Q: What does DFT-PBEsol give for a (100) superlattice of rutile TiO2 and GeO2 (5 and 1 cation planes in turn, stress-free) (remark: not checked against measurements)?
A: The total energy referenced to 0.833 rutile-phase TiO2 plus 0.167 rutile-phase GeO2 is 1.9 meV per formula unit.